Simulation summary

| Formula | Case | Theory | E<sub>HOMO</sub> − E<sub>vac</sub> of the slab after the reaction step with any gaseous product removed [eV] | Vacuum-aligned lowest empty level of the slab after reaction and purge of any gaseous product [eV] | Outward dipole moment change Δμ per cell after the reaction step, relative to the surface before it, excluding any gas-phase product [e Å] |
|---|---|---|---|---|---|
| α-cristobalite SiO2(101) with 4.9 single silanols per nm² | reaction O-H* + Ge2H6 → O-GeH3* + GeH4 (first ligand exchange; GeH3 = germyl), 1.63 nm² cell | r2SCAN+rVV10 | -7.75 | -1.33 | 0.30 |